Computed values

NaSrRhF6 (space group P312) (+1.6% biaxial strain in the (0001) plane) was studied in PBEsol+DMFT, where its maximum PM-phase persistent d-shell moment equals 0.034 μB and its highest instantaneous on-site magnetic moment of the d electrons equals 0.779 μB.
Within PBEsol+DMFT, Pd7Fe (space group Fm-3m) (+0.75% biaxial strain in the (110) plane) is found to have a maximum PM-phase persistent d-shell moment of 3.143 μB and a highest instantaneous on-site magnetic moment of the d electrons of 3.233 μB.
Cu3NiCo (space group Imm2) was studied in PBEsol+DMFT, where its maximum PM-phase persistent d-shell moment equals 1.163 μB, its highest instantaneous on-site magnetic moment of the d electrons equals 1.656 μB and its ratio of the quasiparticle effective mass to the band mass equals 3.086.
Within PBEsol+DMFT, AuCuCo6 (space group P2/m) is found to have a maximum PM-phase persistent d-shell moment of 1.161 μB, a highest instantaneous on-site magnetic moment of the d electrons of 1.723 μB and a ratio of the quasiparticle effective mass to the band mass of 3.100.
Within PBEsol+DMFT, PdCo (space group Pnma) is found to have a maximum PM-phase persistent d-shell moment of 1.752 μB and a highest instantaneous on-site magnetic moment of the d electrons of 1.932 μB.
Within PBEsol+DMFT, Ru2SrS6 (space group P-31m) is found to have a maximum PM-phase persistent d-shell moment of 0.000 μB and a highest instantaneous on-site magnetic moment of the d electrons of 1.330 μB.
Within PBEsol+DMFT, NiLa2O4 (space group I4/mmm) (remark: not the ground state) is found to have a maximum PM-phase persistent d-shell moment of 1.825 μB and a highest instantaneous on-site magnetic moment of the d electrons of 1.881 μB.
Within PBEsol+DMFT, Ni2VSi3 (space group P-4m2) is found to have a maximum PM-phase persistent d-shell moment of 0.608 μB, a highest instantaneous on-site magnetic moment of the d electrons of 1.987 μB and a ratio of the quasiparticle effective mass to the band mass of 1.443.
Within PBEsol+DMFT, Ga2Co2S5 (space group P63/mmc) is found to have a maximum PM-phase persistent d-shell moment of 0.792 μB, a highest instantaneous on-site magnetic moment of the d electrons of 1.524 μB and a ratio of the quasiparticle effective mass to the band mass of 2.798.
Within PBEsol+DMFT, Ga2Ru2Ge (space group P-3m1) is found to have a maximum PM-phase persistent d-shell moment of 0.059 μB, a highest instantaneous on-site magnetic moment of the d electrons of 1.467 μB and a ratio of the quasiparticle effective mass to the band mass of 1.129.
CrPt3Se8 (space group C2/m) was studied in PBEsol+DMFT, where its maximum PM-phase persistent d-shell moment equals 3.206 μB and its highest instantaneous on-site magnetic moment of the d electrons equals 3.431 μB.
Ir3Fe (space group Pm-3m) (+1.6% uniaxial strain along [001]) was studied in PBEsol+DMFT, where its maximum PM-phase persistent d-shell moment equals 0.885 μB, its highest instantaneous on-site magnetic moment of the d electrons equals 2.062 μB and its ratio of the quasiparticle effective mass to the band mass equals 1.439.
Within PBEsol+DMFT, Sn4Ni4Ru3FeMn4 (space group P-43m) is found to have a maximum PM-phase persistent d-shell moment of 3.628 μB and a highest instantaneous on-site magnetic moment of the d electrons of 3.770 μB.
MnMoSe4 (space group C2/m) was studied in PBEsol+DMFT, where its maximum PM-phase persistent d-shell moment equals 2.797 μB and its highest instantaneous on-site magnetic moment of the d electrons equals 3.128 μB.
Within PBEsol+DMFT, RuCoNi2Al4 (space group Amm2) is found to have a maximum PM-phase persistent d-shell moment of 0.279 μB, a highest instantaneous on-site magnetic moment of the d electrons of 1.342 μB and a ratio of the quasiparticle effective mass to the band mass of 1.344.
Within PBEsol+DMFT, MnPd4Pt (space group C2/m) (+2% biaxial strain in the (001) plane) is found to have a maximum PM-phase persistent d-shell moment of 4.105 μB and a highest instantaneous on-site magnetic moment of the d electrons of 4.181 μB.
Within PBEsol+DMFT, TiSiC2 (space group R3m) is found to have a maximum PM-phase persistent d-shell moment of 0.027 μB and a highest instantaneous on-site magnetic moment of the d electrons of 1.463 μB.
Within PBEsol+DMFT, Ga2Rh4VMg (space group P4/mmm) is found to have a maximum PM-phase persistent d-shell moment of 0.737 μB, a highest instantaneous on-site magnetic moment of the d electrons of 1.873 μB and a ratio of the quasiparticle effective mass to the band mass of 1.427.
Within PBEsol+DMFT, MoTa2W6Nb3 (space group Immm) (at 4.5 GPa) is found to have a maximum PM-phase persistent d-shell moment of 0.052 μB, a highest instantaneous on-site magnetic moment of the d electrons of 1.729 μB and a ratio of the quasiparticle effective mass to the band mass of 1.028.
NbRb3SeTe3 (space group R3m) was studied in PBEsol+DMFT, where its maximum PM-phase persistent d-shell moment equals 0.046 μB and its highest instantaneous on-site magnetic moment of the d electrons equals 1.695 μB.
Within PBEsol+DMFT, layered perovskite Sr2MoO4 (space group I4/mmm) (+2.4% shear strain between [110] and [001]) is found to have a maximum PM-phase persistent d-shell moment of 0.847 μB, a highest instantaneous on-site magnetic moment of the d electrons of 1.847 μB and a ratio of the quasiparticle effective mass to the band mass of 2.013.
Tl-2212 (Tl2Cu2CaBa2O8) (at 16 GPa) was studied in PBEsol+DMFT, where its maximum PM-phase persistent d-shell moment equals 0.095 μB, its highest instantaneous on-site magnetic moment of the d electrons equals 0.716 μB and its ratio of the quasiparticle effective mass to the band mass equals 1.317.
PbTi2N (space group R-3m) was studied in PBEsol+DMFT, where its maximum PM-phase persistent d-shell moment equals 0.132 μB, its highest instantaneous on-site magnetic moment of the d electrons equals 1.572 μB and its ratio of the quasiparticle effective mass to the band mass equals 1.206.
VNi2Si2 (space group I4/mmm) was studied in PBEsol+DMFT, where its maximum PM-phase persistent d-shell moment equals 0.733 μB, its highest instantaneous on-site magnetic moment of the d electrons equals 2.045 μB and its ratio of the quasiparticle effective mass to the band mass equals 1.635.